First-principles data

Formula, Case, Method, Remark, Vertical level above valence band of orthorhombic Hf0.5Zr0.5O2 (charge -1 to 0) [eV], Relaxation energy after the vertical transition (charge -1 to 0) [eV], Mass-weighted displacement ΔQ between the charge states (0/-1) [amu^½ Å]
O vacancy close to the o-Hf0.5Zr0.5O2(100)/a-SiO2 heterointerface, "3.0 Å from interface 1 on the o-Hf0.5Zr0.5O2 side, site with 2 Hf and 2 Zr neighbours", hybrid DFT (HSE06), one site in one model; this method missed its lab check; includes rebonding, 4.08, 1.01, 5.1